First-principles data

monoclinic P2S7Zn2 (C2) by r2SCAN meta-GGA => r.m.s. amplitude of vibration of zinc parallel to the a axis at 298 K 0.118 Å, rms displacement u_rms of Zn along [010] at T = 298 K 0.116 Å, root-mean-square displacement of zinc along the c axis at 298 K 0.118 Å, r.m.s. amplitude of vibration of phosphorus parallel to the a axis at 298 K 0.094 Å, rms displacement u_rms of P along [010] at T = 298 K 0.098 Å, root-mean-square displacement of phosphorus along the c axis at 298 K 0.092 Å
monoclinic N2O3Ti3 (Cm), S replacing N (SN), Wyckoff position 2a at (0.82, 0, 0.06), chemical potentials set by the host's decomposition phases by r2SCAN with HSE06 band edges (remark: further charges may be stable) => formation energy (charge +1, Fermi level at VBM) -1.00 eV